Computed values

- PdAg2I6 [P-31m]: WC bulk modulus B 46 GPa
- YLu3Ag2O4 [Amm2]: PBEsol bulk modulus B 90 GPa